Computed values

MS-B86bl gives the (100) surface of MoRh4Pt4 (I4/mmm) (4.1 Å film) a work function Φ of 5.10 eV. r²SCAN predicts that a (111)-oriented film of Ni6Zn2N (thickness: approx. 12 Å, indexing: ordered cell, substitution: Cu for outermost Ni) has a work function Φ of 4.93 eV. PBEsol predicts that the tetragonal HfFeGe(0 0 1) surface (P4/nmm) (12.4-Å-thick slab) has a work function Φ of 3.53 eV. r²SCAN+SOC predicts that the rhombohedral VTa2NbC4(11-20) surface (R3m) (6.2-Å-thick slab) has a work function Φ of 4.12 eV. PBEsol predicts that a (110)-oriented film of CoGaGe (thickness t ≈ 10 Å (ordered-cell indices)) has a work function Φ of 4.72 eV. r²SCAN gives the tetragonal BaNiSnGe2(1 0 0) surface (I4mm) (6.9-Å-thick slab) a work function Φ of 3.50 eV. r²SCAN gives the (10-10) surface of Au3Ag3Al2 (P-62m) (18.8 Å film) a work function Φ of 4.61 eV. r²SCAN predicts that the (010) surface of TaMo (C2/m) (9.0 Å film) has a work function Φ of 4.63 eV. r²SCAN gives the tetragonal Ti5IrGa2(1 0 0) surface (I4/mmm) (11.3-Å-thick slab) a work function Φ of 4.57 eV. PBEsol gives the tetragonal Pt4Cu3Sn(1 0 0) surface (I4/mmm) (6.0-Å-thick slab) a work function Φ of 5.02 eV. HSE06 predicts that the (010) surface of Ta3Mo (Immm) (4.6 Å film) has a work function Φ of 4.70 eV. vdW-DF2 gives a freestanding sheet of rhombohedral NbS2 (R3m) (4 layers thick) a work function Φ of 5.69 eV. PBEsol gives a (001) film of Ba3Pd3Cu (about 15 Å thick (on the ordered crystal's own axes), with Pt for the outermost Pd) a work function Φ of 2.49 eV. r²SCAN gives the orthorhombic Ca2CuO3(1 0 0) surface (Immm) (6.5-Å-thick slab) a work function Φ of 2.85 eV. r²SCAN gives N incorporated on the Se sublattice (site 4 of 5) in a sheet of ordered PtS0.75Se1.25 (6.67% N doping) (remark: doubtful) a work function Φ of 5.36 eV. r²SCAN gives the (010) surface of Sr2ZnGeN (P21/m) (9.4 Å film) a work function Φ of 3.23 eV. vdW-DF-C09 gives the rhombohedral La2Pd6Al(0001) surface (R-3m) (11.6-Å-thick slab) a work function Φ of 4.21 eV. vdW-DF2 predicts that a freestanding sheet of monoclinic Zr2NbTe6 (C2/m) (2 layers thick) has a work function Φ of 5.14 eV. r²SCAN predicts that a (100)-oriented film of VRh8 (≈8-Å-thick layer, film plane {110} in the underlying cubic frame, outermost Rh exchanged for Co) (remark: doubtful) has a work function Φ of 4.44 eV. LDA predicts that the rhombohedral Ta2W2Mo(11-20) surface (R-3m) (9.0-Å-thick slab) has a work function Φ of 4.59 eV. HSE06 gives the tetragonal Nb2Rh(1 0 1) surface (I4/mcm) (6.0-Å-thick slab) a work function Φ of 4.25 eV. PBEsol predicts that the tetragonal TaCo2Ni(1 0 0) surface (I-4m2) (5.4-Å-thick slab) has a work function Φ of 4.62 eV. PBEsol gives the rhombohedral Zr4CuC2N(11-20) surface (R-3m) (8.2-Å-thick slab) a work function Φ of 3.14 eV. MS-PBEl gives the monoclinic Zr2Nb2C3(0 0 1) surface (C2/m) (5.3-Å-thick slab) a work function Φ of 3.46 eV. HSE06 gives a (0001)-oriented film of VCo3 (≈14 Å thick, Co → Ru substitution at the outermost Co sites) a work function Φ of 5.40 eV. r²SCAN predicts that the rhombohedral Ag2Cu5(11-20) surface (R-3m) (4.0-Å-thick slab) has a work function Φ of 4.30 eV. r²SCAN predicts that the tetragonal CsCo2S2(1 0 1) surface (I4/mmm) (10.7-Å-thick slab) has a work function Φ of 3.85 eV. PBEsol predicts that the monoclinic Sc2Ni6Si(0 0 1) surface (C2/m) (10.7-Å-thick slab) has a work function Φ of 4.75 eV. LDA predicts that the (010) surface of NiPS (Pca21) (11.0 Å film) has a work function Φ of 5.14 eV. LDA predicts that the tetragonal Zr5Ti4Ir4(1 1 0) surface (I4/m) (14.9-Å-thick slab) has a work function Φ of 3.10 eV. r²SCAN+SOC predicts that the tetragonal YRh2Sn(1 0 0) surface (I4/mmm) (11.1-Å-thick slab) has a work function Φ of 3.63 eV. PBEsol gives the rhombohedral Rh2Cu2Zn3(0001) surface (R-3m) (12.0-Å-thick slab) a work function Φ of 4.72 eV.